Calculated properties

Crystal	Space group	System	Method	Result	expt.
4H-zinc sulphide(11-20)	-	thickness t = 3.8 Å	DFT (PBE)	ionisation energy 6.27 eV	ZnS (phase not stated): ionisation energy 7.5 eV
Pt1 Si4 Ti2 Zr1	No. 6	Al substituting for Si (site 1 of 4), 1-in-16 replacement	DFT (PBEsol)	substitutional energy 0.17 eV	-